crystal & space group & case & theory & remark & interstitial I–vacancy binding energy without zero-point correction (positive = attractive) [eV] & trapping energy of interstitial iodine at the vacancy (positive if trapping is favourable, including r2SCAN zero-point energy) [eV] \\
\hline
CoSi & P2₁3, #198 & V_Si–I complex, I adjacent to 7 Co and 6 Si & RPBE on rescaled r2SCAN geometries & not checked against measurements; the small cell strains the interstitial, raising its energy & 7.52 & 7.52 \\
AlRh & Pm3̄m, #221 & V_Rh–I complex, I adjacent to 8 Al and 6 Rh & RPBE on rescaled r2SCAN geometries & not checked against measurements; the small cell strains the interstitial, raising its energy & 5.75 & 5.77 \\